DFT results

When monoclinic Ba4Re2O9(BO3) (Cm, #8) is calculated with HSE06, the sizes of the largest moments within atomic spheres (Re) is 0.35 μB and the sizes of the largest moments within atomic spheres (O) is 0.11 μB.
We ran HSE06 on monoclinic Ca2CrRuO6 (C2/m, #12) and found that its sizes of the largest moments within atomic spheres (Cr) is 2.34 μB, its sizes of the largest moments within atomic spheres (Ru) is 1.58 μB and its sizes of the largest moments within atomic spheres (O) is 0.12 μB.
We ran HSE06 on tetragonal K2WBr2Cl4 (I4/m, #87) and found that its sizes of the largest moments within atomic spheres (W) is 1.21 μB.
When triclinic TlW(PO4)2 (P-1, #2) is calculated with HSE06, the sizes of the largest moments within atomic spheres (W) is 0.44 μB.
When Sr5Bi3O (I4/mcm) is calculated with HSE06, the sizes of the largest moments within atomic spheres (Bi) is 0.19 μB.
When monoclinic Eu2Mn(BO3)2 (C2/m, #12) is calculated with HSE06, the sizes of the largest moments within atomic spheres (Eu) is 6.81 μB and the sizes of the largest moments within atomic spheres (Mn) is 4.26 μB.
We ran HSE06 on Sr4Y2Cu4Fe2O15 (Fmmm) and found that its sizes of the largest moments within atomic spheres (Fe) is 3.20 μB and its sizes of the largest moments within atomic spheres (Cu) is 0.69 μB.
When monoclinic MgNiFe4O8 (C2/m, #12) is calculated with HSE06, the sizes of the largest moments within atomic spheres (Fe) is 4.00 μB and the sizes of the largest moments within atomic spheres (Ni) is 1.67 μB.
We ran HSE06 on orthorhombic BaRhS2 (Cmcm, #63) and found that its sizes of the largest moments within atomic spheres (Rh) is 0.23 μB.
When rhombohedral MgNiTi2O6 (R3, #146) is calculated with HSE06, the sizes of the largest moments within atomic spheres (Ni) is 1.71 μB.
We ran HSE06 on rhombohedral Fe2(PO4)3 (R-3c, #167) and found that its sizes of the largest moments within atomic spheres (Fe) is 4.09 μB and its sizes of the largest moments within atomic spheres (O) is 0.29 μB.
When Ba2CuMo2F14 (C2/c) is calculated with HSE06, the sizes of the largest moments within atomic spheres (Mo) is 1.05 μB and the sizes of the largest moments within atomic spheres (Cu) is 0.79 μB.
When orthorhombic MnSn2SbO8 (Cmmm, #65) is calculated with HSE06, the sizes of the largest moments within atomic spheres (Mn) is 3.36 μB.
We ran HSE06 on monoclinic Ba3CrSn2O9 (C2/m, #12) and found that its sizes of the largest moments within atomic spheres (Cr) is 1.73 μB.
We ran HSE06 on Y3Os2O10 (P-1) and found that its sizes of the largest moments within atomic spheres (Os) is 0.22 μB and its sizes of the largest moments within atomic spheres (O) is 0.10 μB.
When rhombohedral LiTaMo2O6 (R3, #146) is calculated with HSE06, the sizes of the largest moments within atomic spheres (Mo) is 1.71 μB.
We ran HSE06 on monoclinic Na2CoPdO4 (P2/m, #10) and found that its sizes of the largest moments within atomic spheres (Pd) is 0.53 μB and its sizes of the largest moments within atomic spheres (O) is 0.18 μB.
When hexagonal Ba5Cr3O12F (P63, #173) is calculated with HSE06, the sizes of the largest moments within atomic spheres (Cr) is 0.77 μB.
When triclinic CsFe2SnBr8 (P1, #1) is calculated with HSE06, the sizes of the largest moments within atomic spheres (Fe) is 3.91 μB and the sizes of the largest moments within atomic spheres (Br) is 0.15 μB.
When monoclinic Na2NbReO6 (P21/c, #14) is calculated with HSE06, the sizes of the largest moments within atomic spheres (Re) is 0.76 μB.
When Cs2KZrCl6 (Fm-3m) is calculated with HSE06, the sizes of the largest moments within atomic spheres (Zr) is 0.56 μB.
We ran HSE06 on rhombohedral Rb3Tl3CoBr8 (R-3m, #166) and found that its sizes of the largest moments within atomic spheres (Co) is 2.72 μB.
When rhombohedral Li2TiOsO6 (R3, #146) is calculated with HSE06, the sizes of the largest moments within atomic spheres (Os) is 0.84 μB and the sizes of the largest moments within atomic spheres (O) is 0.10 μB.
We ran HSE06 on monoclinic Ca3YMn3O3(BO3)4 (Pm, #6) and found that its sizes of the largest moments within atomic spheres (Mn) is 3.30 μB.